DFT results

When Mg4Pt3 (space group R-3m) is calculated with DFT-r2SCAN, the minimum magnesium–platinum bond distance d_min is 2.65 angstrom.